Computed values

Within PBE, neutral N in an interstitial position in Pt4GeSi3 in Pmc2_1 (cell size N_atoms = 32) is found to have a DOS near E_F (about ±0.4 eV) of 0.237 states/eV per atom. An atomically thin sheet of Y6I5Cl was studied in r²SCAN, where its DOS near E_F (about ±0.4 eV) equals 1.101 states/eV per atom. Within optB86b-vdW, neutral interstitial C in titanium(IV) carbide in R-3m (32-atom supercell at +3% (111) epitaxial strain) is found to have a DOS near E_F (about ±0.4 eV) of 0.200 states/eV per atom. Within PBE, the indium bismuth phosphide In4Bi3P in I4mm is found to have a DOS near E_F (about ±0.4 eV) of 0.386 states/eV per atom and a ΔE_mix vs. P4/nmm InBi and P4/nmm InP of 32.36 meV/atom.